When LaNiBP (P4/nmm) is calculated with GGA-PBEsol, the a-axis lattice constant is 4.031 angstrom, the c is 7.875 angstrom, the mass per unit volume is 6.212 g/cm^3, the average nearest-neighbor distance is 2.219 angstrom and the shortest interatomic distance d_min is 1.937 angstrom.
We ran GGA-PBE on a P-on-C substitution (P(C)) (site 1 of 3) in a sheet of PbSi3C3Sn (dopant: P, 8.33%) and found that its vertical distance between the top and bottom atoms is 11.12 angstrom, its avg. dopant–NN distance (4 neighbors) is 2.178 angstrom and its relative variation of the area per atom is 2.376 %.
When the (001) surface of TiRuSi (Pnma) (3.6 Å film) is calculated with r²SCAN, the workfunction is 3.96 eV.
We ran r2SCANh on Hg4TeSe3 (P-43m) (remark: doubtful: it includes the strain energy of another functional's geometry) and found that its formation energy referenced to the F-43m phases of HgSe and HgTe is 7.933 meV per atom.